We ran PBEsol ΔSCF on r²SCAN+rVV10 geometries on a surface Hf atom (bonded to 6 O, and to O of the adsorbate; 3.2 Å below the adsorbate-free surface's top heavy atom) beside intact adsorbed HCOOH on non-crystalline HfO2 carrying 6.7 OH per nm² of surface (adsorbate coverage of 0.84 per nm²) (remark: its lab check passed, but had no case like this; one small patch, and a learned potential made the glass; its calibration, in a metal, may not carry over; at best metastable, as a reacted form is lower; less sure for a transition metal in a compound) and found that its Hf 4f7/2 core-electron binding energy (CEBE) from the adsorbate-free substrate's vacuum level on a scale anchored to one measured line is 20.56 eV.